Computed values

BaMnFeP$_2$ (No. 119) by r2SCAN+rVV10 → net magnetic moment μ 1.1 μ_B/atom
Fe$_3$PtNi$_4$ (No. 139), neutral missing platinum atom (VPt), cell size N$_{atoms}$ = 32 by GGA-PBEsol → electronic density of states near the Fermi level (within about 0.4 eV) 0.846 states/eV per atom, spin polarization ratio near the Fermi energy -51.63 %, net magnetic moment of the simulation cell (spin only) 44.87 Bohr magnetons, largest local magnetic moment (spin contribution) 2.878 Bohr magnetons
As2S2Se (P21/c), sheet, 2 layers by HSE06+D3 → ⟨d$_{NN}$⟩ 2.277 Å, out-of-plane distance between the outermost atoms 8.100 Å, mean spacing of neighbouring layers 4.702 Å
Hf$_3$P (010) surface (No. 63), 10.2-Å-thick slab by SOGGA → calculated VBM–CBM gap 0.0 eV
BaSrCa$_2$Zr$_2$Ti$_2$O$_{12}$ (No. 160) by GGA-PBEsol → volume 13 Å³ per atom
Sc$_2$NbB$_6$ (No. 191), carbon dopant on a boron site (CB), with 8.33% carbon by r2SCAN+rVV10 (remark: doubtful: the average over energy may be far from the value at the Fermi level itself, and can even change the other way) → electronic density of states near the Fermi level (within about 0.4 eV) 0.112 states/eV per atom
Sr$_2$PdAg (010) surface (No. 11), 9.2-Å-thick slab by HISS → calculated VBM–CBM gap 0.0 eV
Al2SnIBr5 (P1) by r2SCAN+D3(BJ) → hole conductivity effective mass (directional harmonic mean) 1.300 m₀, ΔE$_{mix}$ vs. R3 Al$_2$SnI$_6$ and R3 Al$_2$SnBr$_6$ -1.989 meV atom⁻¹
MnPt$_6$Zn$_5$ (010) surface (No. 65), 12.0-Å-thick slab by r²SCAN (remark: not the ground state) → electronic density of states near the Fermi level (within about 0.2 eV) 0.294 states/eV per atom, spin polarization ratio near the Fermi energy -8.67 %, largest local magnetic moment (spin contribution) 4.094 Bohr magnetons
VPd3Te8 (C2/m), P substituting for Te (site 1 of 3), 1 in 24 by GGA-PBEsol (remark: not the ground state) → ΔE$_{sub}$ 0.7 eV
Pt3Cu2In (Cmmm) by BEEF-vdW → calculated VBM–CBM gap 0.0 eV
YFeGe (No. 139) by GGA-PBEsol → bulk modulus 98 GPa